Simulation summary

We ran transition-state theory with Eckart tunneling on ωB97M-V//ωB97X-D3(BJ) on the gas-phase oxidative addition Rh(CH2CHCH2)(CO)2 + HF → RhH(CH2CHCH2)F(CO)2 (remark: this method missed its lab check on rates; may be far slower at low pressure) and found that its high-pressure-limit log₁₀(reaction efficiency per collision) at 100 °C is -25.2, its high-pressure-limit log₁₀(reaction efficiency per collision) at 200 °C is -20.7, its high-pressure-limit log₁₀(reaction efficiency per collision) at 300 °C is -17.7 and its high-pressure-limit log₁₀(reaction efficiency per collision) at 400 °C is -15.6. When the band of the antisymmetric Si-C stretch of CH3 bonded to Mo and Si (one mode per cell) at the reacting site before the step F* + SiMe3* → SiMe3F (earlier: SiMe3F dissociates at its bond to F) on adsorbate-free Mo(110) (1.1 nm² surface cell) is calculated with rev-vdW-DF2 (remark: such values missed their lab check in r2SCAN+rVV10), the harmonic vibrational frequency is 625 1/cm.